Within rev-vdW-DF2, Re₂Hf (P6₃/mmc, no. 194) (under biaxial strain of +1.5% in the (0001) plane) is found to have a density of states within about 0.4 eV of the Fermi level of 0.889 states/eV per atom, an energy relative to the unstrained cell of 9.493 meV/atom and a mean in-plane stress, positive in tension of 5.911 GPa.

Within r2SCAN+D3(BJ), Mo₃VS₆Se₂ (Pm, no. 6) is found to have a density of states within about 0.4 eV of the Fermi level of 0.243 states/eV per atom.

Within rev-vdW-DF2, Ge₂InSbTe₅ (P-3m1, no. 164) is found to have a density of states within about 0.4 eV of the Fermi level of 0.233 states/eV per atom.

Within LDA, SbB₂P₃ (Cmcm, no. 63) is found to have a density of states within about 0.4 eV of the Fermi level of 0.301 states/eV per atom.